DFT results

Crystal & Symmetry & Case & Method & Remark & Magnetization M [μB/atom] \\
\hline
MoSeO4 & P2/m & - & PW91 & - & 0.0 \\
Ba2RuFeO6 & P-3m1 & - & r²SCAN & - & 0.2 \\
RhMn & P4/mmm & - & LDA & not the ground state & 0.5 \\
TmYAg2 & Fm-3m & -0.75% biaxial strain in the (111) plane & PBE & - & 0.3 \\
CaRu2ZrO6 & R32 & at p = 10 GPa & PBE & - & 0.1 \\
Gd3Fe11Si4 & P6/mmm & - & PBE+U & - & 0.1 \\
Mn3Si & Pm-3m & on the lattice of Ni3Si & PBE & - & 1.2 \\
BaMnSb2 & I4/mmm & -0.75% [110] uniaxial strain & AM05 & - & 0.0 \\